DFT results

According to PBE+D3(BJ), Fe1 Nb4 Se8 (No. 12) has a ΔEf of -0.83 eV atom⁻¹. According to GGA-PBEsol, ZrTiN2 (P4/mmm) (remark: doubtful: it includes the strain energy of another functional's geometry) has a ΔEf of -1.88 eV atom⁻¹. At the GGA-PBEsol level, PtNiGeSi (Pmm2) shows a ΔEf of -0.41 eV atom⁻¹. According to GGA-PBEsol, SnGeSc2In2Se8 (C222) has a ΔEf of -0.77 eV atom⁻¹. According to GGA-PBE, ordered Ge0.375Sn0.375Si0.25 (No. 8) (remark: doubtful: it includes the strain energy of another functional's geometry) has a ΔEf of 0.10 eV atom⁻¹. According to PET-MAD-S 1.6 (machine-learned potential), Au1 Cu1 Hf2 Zr2 (No. 12) has a ΔEf of -0.29 eV atom⁻¹. At the optB88-vdW level, S1 Se1 W1 (No. 164) (remark: doubtful: it includes the strain energy of another functional's geometry) shows a ΔEf of -0.75 eV atom⁻¹. At the GGA-PBE level, ordered CoNiAs0.5P1.5 (No. 25) shows a ΔEf of -0.40 eV atom⁻¹. According to SevenNet-0 (machine-learned potential), Au1 Ga1 Li2 (No. 216) has a ΔEf of -0.50 eV atom⁻¹. According to PET-OMAD-S (machine-learned potential), Cu1 Ir1 (No. 166) has a ΔEf of 0.08 eV atom⁻¹. At the LDA level, ordered Ta0.5Nb0.5As0.5P0.5 (No. 44) (remark: doubtful: it includes the strain energy of another functional's geometry) shows a ΔEf of -0.86 eV atom⁻¹. At the PET-OMat-S+D3(BJ) (machine-learned potential) level, a 2D form of ordered MoS1.5Se0.5 (No. 6) (1 ML) shows a ΔEf of -0.84 eV atom⁻¹. At the PBE+D3(BJ) level, S2 Se4 Sn3 (No. 8) shows a ΔEf of -0.41 eV atom⁻¹. At the LDA level, Cu1 In1 Ni1 (No. 156) shows a ΔEf of -0.06 eV atom⁻¹. At the LDA level, Pt4O4Se3S (P3m1) (remark: doubtful: it includes the strain energy of another functional's geometry) shows a ΔEf of -0.44 eV atom⁻¹. According to GGA-PBE, Sc3InAlN5 (I4mm) (remark: doubtful: it includes the strain energy of another functional's geometry) has a ΔEf of -1.28 eV atom⁻¹. At the GGA-PBEsol level, Au1 Cu1 Sn1 (No. 139) shows a ΔEf of -0.13 eV atom⁻¹. At the PBE+D3(BJ) level, ordered Al0.75Ga0.25Te0.5Se0.25S0.25 (No. 156) shows a ΔEf of -0.49 eV atom⁻¹. According to PBE+D3(BJ), a sheet of WMo2Re2S10 (Cm) (1 layer) has a ΔEf of -0.69 eV atom⁻¹. At the r²SCAN level, ordered SrHf0.5Ti0.5O3 (No. 225) (remark: doubtful: it includes the strain energy of another functional's geometry) shows a ΔEf of -3.52 eV atom⁻¹. According to GGA-PBEsol, In3GaPSb2As (Pmm2) has a ΔEf of -0.11 eV atom⁻¹. According to MACE-MPA-0 (machine-learned potential), Sc2ZnO4 (Fd-3m) has a ΔEf of -3.06 eV atom⁻¹. At the PBE+D3(BJ) level, NbSnSe4 (P2/m) shows a ΔEf of -0.53 eV atom⁻¹. According to SevenNet-0 (machine-learned potential), ordered ReSi0.5Ge0.5 (No. 4) has a ΔEf of -0.11 eV atom⁻¹.